DFT results

r2SCAN-D4//ωB97X-D3(BJ) predicts that the dissociative attachment of a free electron to Mo(CF₃)Cl₅ (gas phase, products Mo(CF₃)Cl₄⁻ and Cl) (remark: not checked against measurements) has a thermochemical reaction threshold ΔE(0 K) of -2.17 eV.

B2GP-PLYP-D3(BJ)//ωB97X-D3(BJ) predicts that the gas-phase dissociative electron attachment e⁻ + TaCl4(NEtMe) → TaCl3(NEtMe) + Cl⁻ (remark: not checked against measurements) has a thermochemical reaction threshold ΔE(0 K) of 0.39 eV.

PBE0-D3(BJ)//ωB97X-D3(BJ) predicts that the reaction MoF₂(NH₂)(g) + e⁻ → MoF(NH₂)⁺(g) + F(g) + 2e⁻ (remark: not checked against measurements) has a thermochemical reaction threshold ΔE(0 K) of 13.11 eV.

ωB97M-V//ωB97X-D3(BJ) gives the gas-phase dissociative electron attachment e⁻ + AlH(nBu) → Al(nBu) + H⁻ (remark: not checked against measurements) a thermochemical reaction threshold ΔE(0 K) of 1.15 eV.

B2GP-PLYP-D3(BJ)//ωB97X-D3(BJ) gives the EI fragmentation CdO + e⁻ → O⁺ + Cd + 2e⁻ in the gas phase (remark: not checked against measurements; the neutral has a lower form) a thermochemical reaction threshold ΔE(0 K) of 14.28 eV.

ωB97M-V//ωB97X-D3(BJ) gives the gas-phase dissociative electron attachment e⁻ + TeCl(OMe) → Te(OMe)⁻ + Cl (remark: not checked against measurements) a thermochemical reaction threshold ΔE(0 K) of 0.86 eV.

PBE0-D3(BJ)//ωB97X-D3(BJ) predicts that the reaction NbF₂Cl₃(g) + e⁻ → NbFCl₃⁺(g) + F(g) + 2e⁻ (remark: not checked against measurements) has a thermochemical reaction threshold ΔE(0 K) of 12.50 eV.

ωB97M-V//ωB97X-D3(BJ) predicts that the gas-phase dissociative electron attachment e⁻ + NEt3 → NEt2⁻ + C2H5 (parent molecule: triethylamine) (remark: not checked against measurements) has a thermochemical reaction threshold ΔE(0 K) of 2.47 eV.

B2GP-PLYP-D3(BJ)//ωB97X-D3(BJ) predicts that the gas-phase dissociative electron attachment e⁻ + SiCpCl2 → SiCpCl⁻ (rearranged) + Cl (remark: not checked against measurements) has a thermochemical reaction threshold ΔE(0 K) of 2.03 eV.

CCSD(T)//ωB97X-D3(BJ) predicts that the gas-phase dissociative ionization e⁻ + TeH(NHMe) → Te(NHMe) + H⁺ + 2 e⁻ (remark: not checked against measurements) has a thermochemical reaction threshold ΔE(0 K) of 16.19 eV.

PBE0-D3(BJ)//ωB97X-D3(BJ) predicts that the gas-phase dissociative ionization e⁻ + BCl(OtBu) → BCl⁺ + OtBu + 2 e⁻ (remark: not checked against measurements) has a thermochemical reaction threshold ΔE(0 K) of 14.09 eV.

r2SCAN-D4//ωB97X-D3(BJ) predicts that the gas-phase EI fragmentation pathway CuCl(CO) + e⁻ → Cu(CO) + Cl⁺ + 2e⁻ (remark: not checked against measurements) has a thermochemical reaction threshold ΔE(0 K) of 18.11 eV.